DFT results

DFT (PBEsol) run on AgPdAu2In (space group P3m1), on the lattice of CoPdAu2In finished: density of states N(E) averaged over approximately EF ± 0.4 eV = 0.329 states/eV per atom
DFT (PBEsol) run on CuCrSnSe4 (space group Imma) finished: density of states N(E) averaged over approximately EF ± 0.4 eV = 0.305 states/eV per atom, spin polarization near the Fermi level = 20.16 %, highest spin moment of any atom = 2.662 Bohr magnetons
hybrid DFT (HSE06) run on Mg4Zr4CuPd7 (space group Cm) finished: density of states N(E) averaged over approximately EF ± 0.4 eV = 0.535 states/eV per atom
HSE06+D3(BJ) run on Zr4S2Se5Te (space group P3m1), -0.75% biaxial strain in the (0001) plane finished: density of states N(E) averaged over approximately EF ± 0.4 eV = 0.141 states/eV per atom